First-principles data

With ωB97M-V//r²SCAN+rVV10, we obtain for the reaction Hf(OCH3)4* → Hf vacancy + Hf(OCH3)4(g) at a top Hf atom (originally bonded to 6 F; already out on the surface, 6.3 Å from its lattice site) on fluorine-terminated m-HfO2(-111) with a F surface density of 18.3 nm⁻² (rebuilt surface, 1.31 nm² simulation cell) (remark: not checked against measurements; includes a rearrangement of the surface; the surface has many rebuilt forms, and lower ones may exist; the surface is metastable, as it has a lower form) a desorption energy of the etch product of 3.83 eV.
With HSE06-D3(BJ)//r²SCAN+rVV10, we obtain for the reaction Al(NMe2)2* + F* → Al vacancy + AlF(NMe2)2(g) at a top Al atom (originally bonded to 5 F) on α-AlF3(11-20) (1.39 nm² cell) (remark: not checked against measurements; a state may be metastable) a desorption energy of the etch product of 4.17 eV.